First-principles data

scission of the Si-O bond of SiF3-OPO(OH)2 (model cluster for phosphosilicate glass) by HF in the presence of H3O⁺, in aqueous solution, reactants plus 3 explicit H2O, preformed etchant complex conc. 1 M, associative mechanism by r2SCAN-D4/SMD//B3LYP-D4 (remark: this method missed its lab check) => Gibbs energy of the first intermediate relative to the separated reactants (adduct, 25 °C) -33.1 kJ/mol
aqueous cleavage of the Hf-N bond of Hf(NH2)3-NHHf(NH2)3 (a cluster model of a nitrogen-rich nitride of Hf) by F⁻, microsolvated by 3 extra waters, 1 mol/L etchant, metal binds the entering ligand first by ωB97M-V/C-PCM//B3LYP-D4 (remark: this method missed its lab check; includes the metal's uptake of water; the metal may hold too few waters; forms with a further bridge, which can be much lower, were left out) => Gibbs energy of the first intermediate relative to the separated reactants (with the bond whole and a new group other than water on the metal, 25 °C) -318.7 kJ/mol, Gibbs energy of the second transition state relative to the separated reactants (H transfer, 25 °C) -272.5 kJ/mol, Gibbs energy of the second intermediate relative to the separated reactants (with the bond whole and a new group other than water on the metal, 25 °C) -298.1 kJ/mol, Gibbs energy of the third transition state relative to the separated reactants (Hf-N breaks, 25 °C) -250.7 kJ/mol
breaking of the silicon-silicon bond in SiF3-SiH2F (a molecular model of silicon) by the OH⁻ ion in water, 3 additional explicit H₂O, etchant at 1 mol L⁻¹, associative reaction path by DLPNO-CCSD(T)/CBS//B3LYP-D4 plus ωB97M-V/SMD solvation (remark: this method missed its lab check) => Gibbs energy of the first intermediate relative to the separated reactants (adduct, 25 °C) -79.7 kJ/mol, Gibbs energy of the second transition state relative to the separated reactants (Si-Si breaks, 25 °C) 2.7 kJ/mol, Gibbs energy of the second intermediate relative to the separated reactants (with the bond broken and a new group on the center, 25 °C) -16.8 kJ/mol, Gibbs energy of the third transition state relative to the separated reactants (2 H transfers, 25 °C) -10.2 kJ/mol, Gibbs energy of the product complex relative to the separated reactants (25 °C) -200.3 kJ/mol
the aqueous oxidation of the Ga-As bond of Ga(OH)2(H2O)-AsH2 (a cluster model of GaAs) by Br2, 3 further explicit waters, etchant at 1 mol/L, multistep oxidation by PBE0-D3(BJ)/SMD//B3LYP-D4 (remark: this method missed its lab check; includes the metal's uptake of water; the metal may hold too few waters) => Gibbs energy of the first intermediate relative to the separated reactants (with the bond whole and no new group other than water on the metal after the oxidant has split, 25 °C) -154.5 kJ/mol